Computed values

Na2HoF5 in C222; r²SCAN; V/N 14.1 Å3/atom
Mg6GeSb in P4/nmm, (203) surface; r²SCAN+rVV10; work function 3.22 eV